At the DFT (r2SCAN) level, As on the Te site (As_{Te}) (site 1 of 2) in monoclinic ordered PbSe₀.₆₂₅Te₀.₃₇₅ [C2/m] (1/9 substitution) shows a lattice constant a of 7.665 Å, a cell parameter along the b axis of 4.444 Å, a lattice parameter c of 29.26 Å, an average of the 6 shortest interatomic distances from the doping site of 2.997 Å and a volume change per atom of -1.198 %.
According to hybrid DFT (HSE06), Hf on the Ti site (Hf_{Ti}) in tetragonal TiNb₂Al₂ [P4/mbm] (1/6 substitution) has a DOS near EF (about ±0.4 eV) of 0.512 states/eV per atom.
At the GAM level, orthorhombic RhNi₃ [Pmmn] (remark: doubtful: it includes the strain energy of another functional's geometry) shows a ΔHf of 0.0 eV/atom.
At the DFT (PBEsol) level, tetragonal VHfTaC₃ [I4mm] shows a DOS near EF (about ±0.2 eV) of 0.467 states/eV per atom, an isotropic shear modulus μ (Hill approximation) of 206.4 GPa, an E_VRH of 501.5 GPa, a single-crystal elastic constant C11 of 559.6 GPa, a single-crystal elastic constant C12 of 202.3 GPa and a single-crystal elastic constant C13 of 118.7 GPa.
At the OFR2 level, hexagonal Hf₃Rh₂In₃ [P6̄2m] shows a DOS near EF (about ±0.4 eV) of 0.449 states/eV per atom.
According to PBEsol+DMFT, tetragonal TiAu₅Zn₄ [P4/mmm] has a maximum long-time d-shell magnetic moment in the paramagnetic phase of 0.580 Bohr magnetons, a largest instantaneous d-shell magnetic moment of 1.749 Bohr magnetons and a quasiparticle mass enhancement factor m*/mb of 1.361.
At the r2SCAN+SOC level, orthorhombic Rb₂CuTaSe₄ [Fddd] (remark: doubtful: it includes the strain energy of another functional's geometry) shows a ΔHf of -1.1 eV/atom.
According to vdW-DF2, Mg3La3Cu3As5P [P31m] has a harmonic mean of the directional hole effective masses of 0.378 m_e.